According to r²SCAN, CaNiGe2 (Cmcm, #63) has a cell volume per atom of 18 A^3/atom.
According to r²SCAN, BaLa2Nb2WO12 (C2/c, #15) has a mass per unit volume of 6.06 g cm⁻³, an energy relative to competing phases of 40 meV per atom and a cohesive energy per atom of 6.80 eV per atom.
According to HSE, Lu2Sn2O7 (P41212, #92) has a theoretical minimum direct band gap of 4.28 eV, a mass per unit volume of 7.46 g cm⁻³ and an energy relative to competing phases of 122 meV per atom.
At the derived from displacements and Berry phases for the dielectric response (r2SCAN+U) level, LaFeF6 (R-3, #148) shows a lowest polar transverse optical phonon frequency ωTO of 97 1/cm.
According to HSE, Rb4B6Sb11 (F23, #196) has a magnetic moment of 0.0 Bohr magnetons per atom.
According to r²SCAN, Zr2BeAl3 (P63/mmc, #194) has a logarithmic average phonon frequency ω_log of 24.2 meV and an electron–phonon coupling constant times mean square phonon energy in r2SCAN of 132 meV².
According to r2SCAN's bands fitted to HSE06's (with spin-orbit coupling), Na2In2Bi2Sb5As (Pm) has a band gap used in the calculation (HSE06 with spin-orbit coupling) of 0.16 eV.
At the r2SCAN+U level, VP2O6 (C2/c, #15) shows a cell volume per atom of 12 A^3/atom.